formula & space group & method & result \\
\hline
AsLa$_{2}$Se & R$\bar{3}$m & PET-OMAD-S (machine-learned potential) & compression modulus 74 GPa \\
CCuNb$_{2}$S$_{2}$ & P3m1 & LAK & N(E) within ~0.2 eV of E$_{F}$ 0.235 states/eV per atom \\